Calculated properties

r²SCAN+rVV10 gives the reaction O-AlMe(OiPr)* + O → O-Al(OiPr)(CH2)* + OH (hydrogen abstraction by a radical; following O-H* + AlMe2(OiPr) → O-AlMe(OiPr)* + CH4; the grafted Al is bonded to one O and one OH of the surface) on α-cristobalite SiO₂(101) surface with a single-silanol density of 4.9 nm⁻² (lateral cell area of 1.63 nm²) (remark: not checked against measurements; a lower path may exist) an energy barrier measured from the adsorbed state of 0.05 eV, a transition-state energy relative to the separated reactants of -0.08 eV, a reverse activation barrier measured from the adsorbed final state of 0.41 eV and an overall kinetic barrier for reaction and desorption (largest cumulative climb between any state and a later one) of 0.23 eV.